## Be2SnGePAs3 (P1, No. 1), at 1.5 GPa
r²SCAN50 results
calculated VBM–CBM gap: 3.29 eV

## Ba6AlBiSb (P-6)
SevenNet-0 (machine-learned potential) results
remark: doubtful: it relaxed to a cell whose proportions differ from the given one's by over 8%
bulk modulus B: 22 GPa

## As2S2Se (Immm, No. 71)
revTPSS results
remark: doubtful: it includes the strain energy of another functional's geometry
formation energy: 0.01 eV/atom

## Ge2HCl5 (P21/c, No. 14)
rVV10 results
average electron effective mass: 1.22 m₀

## Sc8Fe3RuPd4 (I4/mmm, No. 139)
PBEsol+DMFT results
largest local d moment surviving at long times in the paramagnet: 0.188 Bohr magnetons
largest instantaneous d-electron local moment: 1.676 Bohr magnetons
quasiparticle mass renormalization: 1.154

## ordered Cd0.75Hg0.25Se (Pmm2, No. 25)
HSEsol results
calculated lowest direct band-gap energy E_dir: 0.942 eV
orientationally averaged effective hole mass (harmonic average): 0.190 m₀

## Sn6H18F2N2Pd (C2/m, No. 12)
r²SCAN+rVV10+SOC results
formation energy: -0.04 eV/atom

## Sc4CdCu2Zn (R-3m)
r²SCAN+SOC results
volume: 18.6 Å³/atom

## LaCu3O4 (Pm-3n, No. 223), at 12 GPa
MACE-MPA-0 (machine-learned potential) results
volume: 11.4 Å³/atom

## ZnSc2SnN4 (Pm, No. 6), on the lattice of ZnGa2SnN4
r2SCAN meta-GGA results
orientationally averaged effective hole mass (harmonic average): 1.098 m₀

## BeZn3TeS3 (Imm2, No. 44), Cm order with 42% unlike pairs
r2SCAN meta-GGA results
formation energy: -0.83 eV/atom

## CaNiO (P42/mmc, No. 131), on the lattice of CaNiN
PBEsol+DMFT results
largest local d moment surviving at long times in the paramagnet: 0.000 Bohr magnetons
largest instantaneous d-electron local moment: 0.852 Bohr magnetons